Simulation summary

Compound  Case  Method  Remark  Infrared band strength per cell for out-of-plane polarisation [km/mol]
otherwise H-covered Si(110)  band of the bend of SiH bonded to three Si (mixed with the bend of SiH bonded to Ge and two Si; one mode per cell) beside the reacting site before the step SiH2Cl2(g) → SiHCl2* + H* (at two bonded surface atoms (bare Ge and bare Ge)), 1.3 nm² cell  PBEsol  not checked against measurements  0.0